Within B3LYP-D4/C-PCM, the first transition state in the aqueous oxidation of the Si-Si bond of Si(OH)-Si across the dimer of a nine-atom cage cut from Si(100) and capped with H (a cluster model of silicon) by HO2⁻ (3 further explicit waters, etchant at 1 mol/L, multistep oxidation; at this point: Si-O forms) is found to have a silicon–silicon separation along the bond to the leaving group of 2.379 angstrom, an absolute value of the imaginary frequency of 103 cm^-1, a r(Si–O, forming) of 2.350 angstrom and a ∠(incoming group···central atom–leaving group) of 79 deg.
NH3 adsorbed on Si-terminated ZrSi2(021) (axes c < a < b) was studied in RPBE//rev-vdW-DF2 (remark: the same calculation in rev-vdW-DF2 missed its lab check), where its adsorption energy, with more negative values meaning stronger binding equals -0.51 eV.
the reaction SiH3SiH* → SiH3* + SiH* on Si-terminated NiSi2(111) was studied in harmonic transition-state theory on optB88-vdW//rev-vdW-DF2 (remark: the same calculation in rev-vdW-DF2 missed its lab check on barriers), where its base-10 logarithm of the forward reaction rate constant in s⁻¹ at 200 °C equals 9.4, its base-10 logarithm of the forward reaction rate constant in s⁻¹ at 300 °C equals 10.0, its base-10 logarithm of the forward reaction rate constant in s⁻¹ at 400 °C equals 10.4 and its log10(k_rev/s⁻¹) at 300 °C, per site at unit coverages equals 7.1.
An O atom (neighbours Ga at 1.82 Å (which has 3 O), Zn at 1.92 Å (4 O), In at 2.24 Å (6 O); 1.96 Å from the defect) at an O vacancy (charge +1; the missing O was bonded to 1 Ga and 2 Zn; nearest metals Ga at 1.5 Å, Zn at 1.8 Å, Zn at 2.1 Å, Zn at 3.4 Å and Ga at 3.6 Å) in a-InGaZnO₄ at a low density of 5.24 g/cm³ was studied in LAK on r2SCAN geometries (remark: a learned potential made the glass; this form is never the stable one in HSE06), where its s-projected atomic spin population (PAW sphere) equals 0.006 electrons and its np↑ − np↓ within the atomic PAW sphere equals 0.069 electrons.
Within DD-r2SCAN, a Hf monovacancy (VHf) in o-HfO₂ (Pca2₁, No. 29) (net spin 1 μB at charge -1 and 0 μB at charge -2) is found to have an ε(−/2−) − Ev of 2.27 eV and an Ec − ε(−/2−) of 4.61 eV.
the step in which adsorbed NH₃ and adsorbed O react to give adsorbed NH₂ and adsorbed OH on Co/Si-terminated CoSi(100) was studied in harmonic transition-state theory on rev-vdW-DF2 (remark: this method missed its lab check on barriers; a lower minimum lies just before the saddle), where its log10 of the forward rate constant in s⁻¹ at 200 °C, per site at unit coverages equals 4.9, its log10 of the forward rate constant in s⁻¹ at 300 °C, per site at unit coverages equals 6.3 and its log10 of the forward rate constant in s⁻¹ at 400 °C, per site at unit coverages equals 7.3.
an N dangling bond (backed by two Si) near the interface of Si3N4 on Si(001) (4.4 Å into the amorphous Si3N4 from interface 1, total charge 0, reaction: N• + H2 → N-H + H) was studied in HISS (remark: one path at one site in one model; the products have a lower arrangement; not checked against measurements), where its barrier height for the reverse reaction equals 0.64 eV.
Within transition-state theory on r2SCAN+rVV10, the reaction AcOH → OAc* + H* (by O-H scission; AcOH = acetic acid) on bare W(110) (1.13 nm² cell, gas at 10 Pa) (remark: this method missed its lab check on sticking probabilities; the adsorbed molecule has a nearly broken bond; with estimated vibrations) is found to have a log10(r_net / s⁻¹) per site at 150 °C, competing reactions neglected of 4.3, a log10(r_net / s⁻¹) per site at 250 °C, competing reactions neglected of 4.5, a log10(r_net / s⁻¹) per site at 350 °C, competing reactions neglected of 4.4 and a log10(r_net / s⁻¹) per site at 450 °C, competing reactions neglected of 4.4.
tetragonal (P42/nmc) HfO2 with Si on 6.25% of the cation sites (clamped to the polar phase's (111) plane at +2% biaxial strain, in its own lowest orientation, one quasi-random Hf30Si2O64 cell) was studied in r2SCAN+rVV10 (remark: the tetragonal cell is distorted, and is tetragonal only on average), where its average volume per cation equals 33.32 Å³ and its σin-plane, mean (+ tensile, − compressive) equals 1.7 GPa.
Within r2SCAN+rVV10, the band of the twist of CH2 bonded to two C (mixed with the twist of CH2 bonded to C and Si; one mode per cell) at the reacting site after the step Si-H* + Si(nPr)Cl3 → Si-Si(nPr)Cl2* + HCl on H-passivated Si(100)-2×1 surface made up of H–Si–Si–H dimers (1.2 nm² cell) (remark: the product may have lower forms) is found to have a harmonic frequency of 1317 cm^-1 and a harmonic wavenumber after deuteration (H → D) of 967 cm^-1.
The reaction TiCl4 → TiCl3* + Cl* at a full inhibitor layer of butanethiol (bound by BuSH → C4H9S* + ½ H2; 5.7 per nm²), less one molecule per cell, on Ru (0001), bare (1.57 nm² cell) was studied in r2SCAN+rVV10 (remark: not checked against measurements; the inhibitors move aside, over an unknown barrier), where its reaction energy before product desorption, relative to the separated reactants equals -0.97 eV.
La,Gd-codoped t-Hf₀.₅Zr₀.₅O₂ (P42/nmc) with 3.12% La and 3.12% Gd on the cation sublattice and 1.56% of O sites vacant for charge compensation (stress-free, one quasi-random Hf15Zr15LaGdO63 cell) was studied in r2SCAN meta-GGA (remark: not checked against measurements; the tetragonal cell is distorted, and is tetragonal only on average; the cell is held, and may deform if free), where its average ion-clamped dielectric constant ε∞ equals 4.84.
gaseous HNsBu2 (name: di-sec-butylamine) was studied in r2SCAN-D4//ωB97X-D3(BJ), where its first adiabatic ionization energy equals 7.32 eV.
Within r2SCAN+rVV10, one Cl2 molecule in amorphous organosilicate dielectric (SiCOH) averaging 0.67 methyl groups per silicon atom (simulated as Si₂₇C₁₈O₄₅H₅₄) (at one cell's bottleneck, centred 1.84 Å from the nearest atom of the undisturbed glass, closest contact Cl to H 2.53 Å) (remark: the glass is a bond-switching model; for the intact gas, which may also react with the glass; a lower path may be missing) is found to have a length of the activated jump of 1.3 angstrom, a max net atomic shift over the hop (glass atoms only) of 1.2 angstrom, a diffusion barrier of that individual hop from its less stable site, with coarser settings of 0.01 eV and a single-hop migration barrier from the deeper site (coarser settings) of 0.14 eV.
Within ωB97M-V//ωB97X-D3(BJ), gaseous SnMe3F (name: fluorotrimethyltin) (remark: not checked against measurements; the ion is at best metastable; a dipole-bound anion wouldn't show in this basis) is found to have an adiabatic electron affinity EA_ad of -0.21 eV.
LaNi₂Ge₂ (I4/mmm, No. 139) was studied in r2SCAN meta-GGA, where its a equals 4.181 angstrom and its unit-cell edge length c equals 9.919 angstrom. As measured, LaNi2Ge2 (I4/mmm) has a = 4.187, c = 9.918 Å (CeAl2Ga2 type).
the Mo_2 cluster on a 1T-HfS₂ monolayer (unreacted with the surface) was studied in DFT (PBEsol) (remark: the same calculation in r2SCAN+rVV10 missed its lab check; rests on an intact structure that is metastable against reacting with the surface), where its energy of the heaped or upright form less the flat-lying form equals 0.89 eV.
electron ionization of gaseous Ir(NH₂)₃ with neutral loss of Ir(NH₂)₂ to leave NH₂⁺ and 2 free electrons was studied in ωB97M-V//ωB97X-D3(BJ) (remark: not checked against measurements; includes a large, rough spin-orbit shift), where its thermochemical threshold at 0 K equals 14.43 eV.
O-vacancy defect in an a-Ga-Zn-O film composition of Ga:Zn = 5:1 (atomic) (174-atom sample no. 1) was studied in HISS + transition-state theory with r2SCAN prefactors (remark: a learned potential made the glass; not checked against measurements; corrected for the glass's own relaxation; a lower path may be missing), where its Ea(D) of the defect (q = +2, 100–400 °C) equals 2.16 eV and its base-10 logarithm of the diffusivity prefactor D0 in cm²/s in the +2 charge state, 100–400 °C equals -1.8.
Ruddlesden-Popper Sr₂TiO₄ with 2 Sr replaced by Ca per 4 formula units (lowest arrangement found, stress-free, space group Cm, the ideal Ruddlesden-Popper cell's axes a ≤ b) was studied in PBEsol on r2SCAN+rVV10 geometries (remark: not checked against measurements; its symmetry isn't settled), where its average a-axis dynamical effective charge of titanium equals 6.98 e, its avg. Ti Born effective charge (BEC, bb component) equals 7.00 e, its mean Ti Born charge Z* parallel to the c axis equals 5.18 e, its average a-axis dynamical effective charge of oxygen equals -2.92 e, its avg. O Born effective charge (BEC, bb component) equals -2.93 e and its mean O Born charge Z* parallel to the c axis equals -2.65 e.
SiBrI₃* → SiBrI₂* + I* on the Si-terminated NbSi₂(101̄2) surface was studied in harmonic transition-state theory on rev-vdW-DF2 (remark: this method missed its lab check on barriers; it probably has a faster way to split), where its base-10 logarithm of the forward reaction rate constant in s⁻¹ at 200 °C equals 12.3, its base-10 logarithm of the forward reaction rate constant in s⁻¹ at 300 °C equals 12.3, its base-10 logarithm of the forward reaction rate constant in s⁻¹ at 400 °C equals 12.4, its log10(k_rev/s⁻¹) at 300 °C, per site at unit coverages equals -2.0 and its log10 of the probability of reaction per surface impingement from the gas at 300 °C equals 0.0.
Interstitial N (Nᵢ) in B4 ZnO (charge 0, Cs symmetry) was studied in RPBE at r2SCAN's lattice, where its bond length r(N–O) in the defect centre equals 1.373 angstrom.
Within harmonic transition-state theory on RPBE//rev-vdW-DF2, Si₃H₈(ads) → SiH₃SiHSiH₃(ads) + H(ads) on Si-terminated C54-phase TiSi₂(111) (remark: it probably has a faster way to split; the reactant is unbound in this method, so this means little) is found to have a base-10 logarithm of the forward reaction rate constant in s⁻¹ at 200 °C of 13.0, a base-10 logarithm of the forward reaction rate constant in s⁻¹ at 300 °C of 13.1 and a base-10 logarithm of the forward reaction rate constant in s⁻¹ at 400 °C of 13.1.
a free-standing (010) film of 4 cation layers cut from polar orthorhombic (Pca21) Hf0.5Zr0.5O2 (polar axis c, Hf and Zr in alternate planes, in-plane lattice relaxed, with areas as cut, bare) was studied in r2SCAN+rVV10 (remark: not checked against measurements; the k-mesh can miss a band edge), where its electron affinity measured from the bulk EC to the mean of the two surface vacuum levels equals 3.30 eV.
Within r2SCAN+rVV10, a gain peak (mostly the O-H stretch of weakly hydrogen-bonded OH bonded to Si) in the infrared difference spectrum (after less before, reacting groups only, field normal to the surface, 20 cm-1 line width) of the step O-HfCl3* + N2H4 → O-HfCl2(NHNH2)* + HCl (earlier: HfCl4 binds at O-H and loses Cl as HCl) on α-cristobalite SiO₂(101) slab bearing 4.9 single silanols (≡Si-OH) per square nanometer of surface (1.6 nm² cell) (remark: such values missed their lab check in r2SCAN+rVV10; the product may have lower forms) is found to have a harmonic frequency of 3738 cm^-1.
a Si dangling bond (backed by two Si and one Ge) near the interface of HfO2/SiO2 on Si0.5Ge0.5(001) strained to Si (0.6 Å into the Si0.5Ge0.5 from interface 4, the lower (001) face of Si0.5Ge0.5 against SiO2) was studied in HSE06 hybrid DFT (remark: one site in one model), where its net spin polarization N↑ − N↓ in charge state -1 equals 0.00 μ_B, its nearest-neighbour distance of the Si atom (Si–Si), q = -1 equals 2.359 angstrom and its net atomic charge on the Si atom from IAO population analysis, charge state -1 equals -0.30 e.
The reaction H* → H(g) (desorption of a radical) at a surface Ga atom on otherwise clean GaSb(110) (a neighbouring Sb bears nothing, 1.58 nm² cell) was studied in HSE06-D3(BJ)//r2SCAN+rVV10 (remark: not checked against measurements; its electronic state is in doubt), where its energy of desorption equals 1.55 eV.
A C atom (bonded to 2 H, O and C; one of 4 alike) of gaseous tetraethoxozirconium (Zr(OEt)4) (isolated molecule) was studied in r2SCAN+rVV10, where its d_C-H equals 1.10 angstrom, its d_C-O equals 1.40 angstrom and its carbon–carbon bond length equals 1.52 angstrom.
A full inhibitor layer of 3-hexyne (bound by hexyne → C6H9* + ½ H2) on Mo (110), bare (1.54 nm² cell, 3.3 molecules per nm²) was studied in rev-vdW-DF2//r2SCAN+rVV10 (remark: r2SCAN+rVV10 missed its lab check on layers' densities and losses), where its mean reaction energy, ΔE_rxn, per molecule equals -3.06 eV and its ΔEr of re-attaching the weakest-held molecule equals -2.37 eV.
An Al-on-N antisite (AlN) in w-AlN (charge +1, spin 3/2, about C3v symmetry, nucleus: N with 4 Al at 1.86 to 1.91 Å, 3.19 Å from the atom with the most spin, mean of 6 alike) was studied in PBEsol on HSE06 geometries, where its isotropic part of the nitrogen-14 hyperfine tensor equals 4.86 MHz, its ¹⁴N anisotropic hyperfine constant b (A∥ = a + 2b) equals 1.05 MHz and its net unpaired spin inside the atomic Voronoi polyhedron equals 0.064 electrons.
the elementary step CCC* + * → C2* + C* on Rh(111) was studied in r2SCAN+rVV10//rev-vdW-DF2 (remark: the same calculation in rev-vdW-DF2 missed its lab check; the barrier may be too low, as DFT didn't follow the whole path; the slab's lower magnetic state isn't used), where its forward activation barrier from the adsorbed reactant equals 1.15 eV.
A substitutional Ti atom (TiGe) in diamond-cubic Ge (Fd3̄m, No. 227) (neutral, 1e20 defects/cm³) was studied in r2SCAN + T-matrix and Boltzmann transport (remark: this method missed its lab check), where its average phonon-defect scattering rate at 0.5 THz equals 0.11 ns⁻¹, its average phonon-defect scattering rate at 1 THz equals 2.2 ns⁻¹, its average phonon-defect scattering rate at 1.5 THz equals 20 ns⁻¹, its average phonon-defect scattering rate at 2 THz equals 120 ns⁻¹, its average phonon-defect scattering rate at 3 THz equals 66 ns⁻¹ and its average phonon-defect scattering rate at 4 THz equals 10 ns⁻¹.